{"compound": "GaAl₃PAs₃", "space_group": "Cm, No. 8", "system": "(010)-oriented surface, film thickness 8.0 Å", "method": "GGA-PBE", "theoretical direct band gap [eV]": 1.492}
{"compound": "Si3GeSn2", "space_group": "Imm2", "system": "(100) surface, 8.2 Å film, hydrogen-capped", "method": "r2SCAN meta-GGA", "theoretical direct band gap [eV]": 1.112}
{"compound": "TlAlBr₄", "space_group": "C2/m, No. 12", "system": "atomically thin sheet, 2-layer slab", "method": "rev-vdW-DF2", "theoretical direct band gap [eV]": 3.032}
{"compound": "alpha-Ga₂O₃", "space_group": "R3̄c, No. 167", "method": "PBE0@PBE", "theoretical direct band gap [eV]": 4.857, "measured": "smallest direct gap 5.32 eV (corundum)"}